DFT results

- Cu₂GaZr (P6₃/mmc, hexagonal): DFT (LDA) (remark: doubtful: it includes the strain energy of another functional's geometry) E_f -0.38 eV/atom
- Al8Si (I4/mmm): r2SCAN+SOC average DOS within approximately ±0.4 eV of the Fermi level 0.381 states/eV per atom